Calculated properties

r²SCAN+rVV10 with HSE06 band edges predicts that an InGaAs$_{2}$ (100) [zincblende (110)]/Th$_{3}$P$_{4}$ (110) stack has a hole barrier from InGaAs$_{2}$ into Th$_{3}$P$_{4}$ of 0.12 eV and an electron barrier from Th$_{3}$P$_{4}$ into InGaAs$_{2}$ of 0.13 eV. DFT (r2SCAN) gives the 4H-SiC/Ta$_{0.6}$Sc$_{0.4}$O$_{2.1}$ interface (remark: a learned potential made the glass) a mass density of the insulator of 6.029 g/cm3 and an ε$_{inf}$ (insulator) of 3.941. hybrid DFT (HSE06) predicts that Ge_Si at the TiN(001)/Si(001) interface (incorporated dose: 1.35x10^14 at/cm2) (remark: an idealized interface; the same calculation in r2SCAN failed its lab check) has a relative energy when substituting for Si in the bulk-like region of Si (main interface site = 0) of 0.15 eV, a dopant energy on the Si lattice site in the third Si atomic layer from the interface, relative to the primary interface site of 0.08 eV and an energy on the substitutional site in the first atomic layer of Si relative to the main interface site of 0.00 eV. r²SCAN+rVV10 gives a film of hexagonal BN (0001) on WC (11-20) (remark: this method missed its lab check) a film material's bulk k-value (static, out-of-plane) of 3.34 and a bulk electronic dielectric constant of the film material normal to the interface of 2.77. r²SCAN+rVV10 predicts that a film of Li$_{2}$O (111) on Si (100) has a shortest interfacial contact distance of 1.71 Å and an interfacial dipole of -3.96 eV. DFT (r2SCAN) gives crystalline Hf3ZrN4 on amorphous HfO2 with 7 O/nm² between them (remark: a learned potential made the glass; this method failed its lab check) an effective work function of the metal on the dielectric of 4.205 eV. DFT (r2SCAN) predicts that crystalline Ti$_{3}$AlN$_{4}$ on ZrO$_{2}$, with 2 interfacial O atoms per nm² (remark: a learned potential made the glass) has a Φ$_{m}$,vac (separated metal slab) of 4.523 eV and an unrelaxed work of separation of 3.870 J m-2. DFT (r2SCAN) predicts that the interface between Zr$_{2}$Ga and AlGaN$_{2}$ (10-10) has an interfacial energy σ of -0.33 J m-2. r²SCAN+rVV10 with dielectric-dependent hybrid r²SCAN band edges gives a MgGeP$_{2}$ (110)/AgAlSe$_{2}$ (110) stack (remark: not checked against measurements) a hole barrier from MgGeP$_{2}$ into AgAlSe$_{2}$ of 0.38 eV and an electron barrier from AgAlSe$_{2}$ into MgGeP$_{2}$ of -0.13 eV. r²SCAN with HSE06 band edges predicts that the interface between PdSn and BP (001) (remark: this method failed its lab check) has a Schottky barrier to the conduction band of 1.28 eV and a Schottky barrier to the valence band of 0.67 eV. DFT (r2SCAN) gives crystalline Pd on amorphous ZrO2 with 7 O/nm² between them (remark: a learned potential made the glass) a Φ$_{m}$,vac (separated metal slab) of 5.992 eV and an unrelaxed work of separation of 1.988 J m-2. r²SCAN+rVV10 gives a film of ScSb (100) on Te (10-10) a shortest interfacial contact distance of 2.91 Å and an interfacial dipole of -0.48 eV. r²SCAN+rVV10 with HSE06 band edges gives a Ca (111) coating on wurtzite-type AlN (10−10) a Schottky barrier to the conduction band of 2.26 eV. DFT (r2SCAN) predicts that the interface between Hf$_{2}$Si and Si (001), with segregated H has an interfacial energy σ of 1.03 J m-2. DFT (r2SCAN) gives the interface between Sr and InAlAs$_{2}$ (110) an interfacial energy σ of -2.62 J m-2. dielectric-dependent PBE0 gives the GaN/Ta$_{0.7}$Si$_{0.3}$O$_{2.01}$N$_{0.22}$ interface (remark: a learned potential made the glass) a theoretical energy gap of the insulator of 5.571 eV.